First-principles data

compound, space group, system, functional, polarization-dependent reflectance difference (555 nm) [points]
monoclinic W₆MoRe₂O₂₄F₃, C2/m, -, DFT-r2SCAN, 16
Mg2CoH6, P63mc, -, DFT-r2SCAN, 10
cubic Cs₃Ge, I4̄3m, "wavelength: 555, thickness: 200", DFT-r2SCAN, 0
tetragonal LiZrSe₂, I4₁/amd, -, DFT-r2SCAN, 4